With OFR2, we obtain for orthorhombic Al₂Cu₅ZnCa₄ (space group No. 38) (remark: doubtful: it includes the strain energy of another functional's geometry) a mixing energy relative to Ca₂Zn₃Al and Ca₂Cu₃Al in the P63/mmc structure of -3.713 meV atom⁻¹.